Calculated properties

r²SCAN+rVV10 gives Cs2Rb3K4As3 in P-3m1 a bulk modulus of 17 GPa. r²SCAN gives CaCu3Si4O12 in Im-3 a bulk modulus of 277 GPa. r²SCAN+rVV10 gives orthorhombic CuFeI3 in C222_1 a bulk modulus of 21 GPa. r²SCAN+rVV10 gives monoclinic W2O3Cl4 in C2/m a bulk modulus of 41 GPa. r²SCAN predicts that YNi4Au in F-43m has a bulk modulus of 160 GPa. r²SCAN gives cubic Cs2NaBiCl6 in Fm-3m a bulk modulus of 21 GPa. PBE gives AlB2-type YB2 in P6/mmm a bulk modulus of 165 GPa. r²SCAN gives orthorhombic Ba2Pd4Ag3In3 in Cmmm a bulk modulus of 75 GPa. r²SCAN predicts that cubic LaMgZn2 in Fm-3m has a bulk modulus of 57 GPa. r²SCAN predicts that Ni2SnSb in P-6m2 has a bulk modulus of 128 GPa. r²SCAN predicts that MgBeSi in P63/mmc has a bulk modulus of 74 GPa. r²SCAN+rVV10 gives monoclinic CsInP2 in P2_1 a bulk modulus of 31 GPa. r²SCAN gives Ti2Zn4O in P-3m1 a bulk modulus of 120 GPa. r²SCAN gives TlGdSe2 in R-3m a bulk modulus of 42 GPa. PBE gives Mg3Pd in Fm-3m a bulk modulus of 62 GPa. r²SCAN gives Ca2Co2SiC in Immm a bulk modulus of 99 GPa. PBE gives tetragonal PrMn2Si2 in I4/mmm a bulk modulus of 119 GPa. r²SCAN gives YFe2B2 in I4/mmm (no spin) a bulk modulus of 125 GPa. PBE predicts that MgB4N4 in P-3m1 has a bulk modulus of 283 GPa. PBE predicts that tetragonal La2Ir3Si3 in I-4m2 has a bulk modulus of 144 GPa. Experimentally, ZrO2 (phase not stated) has a bulk modulus of 212 GPa. PBE gives anatase-type ZrO2 a bulk modulus of 172 GPa. In the lab, ZnTe (cubic ZnS type, F-43m) shows a bulk modulus of 51 GPa (mean cation polyhedral modulus, equals crystal's by symmetry). r²SCAN+rVV10 gives hexagonal ZnTe in P6_422 a bulk modulus of 57 GPa. r²SCAN predicts that hexagonal Pa2V in P6/mmm has a bulk modulus of 131 GPa. r²SCAN predicts that orthorhombic KIn2 in Imma has a bulk modulus of 25 GPa.